Simulation summary

Calculations on Co<sub>2</sub>NbAl (Cmcm) with r²SCAN yield an atomic volume of 13.2 A^3/atom.